compound & space group & case & theory & result \\
\hline
orthorhombic Cu$_2$HgSiS$_2$Se$_2$ & Fmm2, orthorhombic & (1 1 0) slab, 5.6 Å film & r²SCAN & ionization potential (IP) 5.80 eV \\
RuIrNi2Al4 & R-3m & neutral Ir vacancy, 32-atom cell & OFR2 & density of states N(E) averaged over approximately E$_F$ ± 0.4 eV 0.409 states/eV per atom \\
TaRh & Pmma & (100) surface, 13.6 Å film & WC & density of states N(E) averaged over approximately E$_F$ ± 0.2 eV 0.655 states/eV per atom \\
trigonal LiCeCu$_2$P$_2$ & P$\bar{3}$m1, trigonal & (11$\bar{2}$0) slab, 7.9 Å film & LDA & net magnetic moment μ 0.15 μ_B/atom \\